Simulation summary

Task: estimate the optB86b-vdW result for a 5-layer stack of MoS2 in AbA BcB CaC AcA BaB stacking (sites lettered from the bottom, anions in capitals) (remark: not checked against measurements; this method probably binds layers somewhat too strongly).
Answer: layer-layer binding energy per vdW interface 25.26 meV/Å²

Task: estimate the rev-vdW-DF2 result for an AbbA-BccB-AbbA-BccB-stacked 4-layer GaSe (atomic planes listed from the bottom, A/B/C for anions and a/b/c for cations) (remark: not checked against measurements; sensitive to the choice of valence shells).
Answer: layer-layer binding energy per vdW interface 15.64 meV/Å²

Q: What does optB86b-vdW give for a 5-layer stack of WS2 in AbA BcB CaC AcA BaB stacking (atomic planes listed from the bottom, A/B/C for anions and a/b/c for cations) (remark: not checked against measurements; this method probably binds layers somewhat too strongly)?
A: The layer-layer binding energy per vdW interface is 25.18 meV/Å².

Q: What does rev-vdW-DF2 give for 6-layer WSe2 in AbA CaC BcB CaC AbA BcB stacking (atomic planes listed from the bottom, A/B/C for anions and a/b/c for cations) (remark: not checked against measurements; sensitive to the choice of valence shells)?
A: The layer-layer binding energy per vdW interface is 22.49 meV/Å².

Q: What does optB86b-vdW give for an AbA-BcB-AbA-stacked MoSe2/WSe2/MoSe2 heterotrilayer (stacking written from the bottom layer up, anion sites capitalized, lattice mismatch fully accommodated by strain) (remark: not checked against measurements; sensitive to the choice of valence shells)?
A: The layer-layer binding energy per vdW interface is 24.74 meV/Å².